First-principles data

tetragonal SnCd₄Se₅ (space group I4̄), (001)-plane biaxial strain: +3%
functional: DFT-HSE06
computed band-gap energy: 1.90 eV

Ti4C3 (space group C2/m)
functional: r2SCAN+SOC
volume: 11.5 Å^3/atom

tetragonal WFe₃Si₂ (space group P4/mmm), [100] axis strained uniaxially by -0.75%
functional: SevenNet-0 (machine-learned potential)
remark: without LO-TO splitting
highest optical phonon frequency at Γ: 369 1/cm

tetragonal Zn₄SSeTe₂ (space group I4̄2m)
functional: DFT-r2SCAN
volume: 24.7 Å^3/atom